DFT results

Formula & Case & Method & Remark & Adsorption energy (negative if bound) [eV] & Change in adsorption energy from the clean surface (positive if weaker) [eV] \\
\hline
Ru(C6H6)(chd) adsorbed on Ru(0001) precovered with 1.3 chd per nm² & 1.59 nm² cell, chd: 1,3-cyclohexadiene & RPBE//rev-vdW-DF2 & the same calculation in rev-vdW-DF2 missed its lab check on clean surfaces; the search may have missed a lower arrangement of the layer & 0.93 & 0.74 \\